Computed values

Q: What does rev-vdW-DF2 give for a single Cu adatom on clean GaAs(110) (remark: the same calculation in r2SCAN+rVV10 missed its lab check on barriers; the adatom is metastable, as it's lower once it enters or rearranges the surface)?
A: The hopping diffusion barrier in the second easiest direction is 0.379 eV.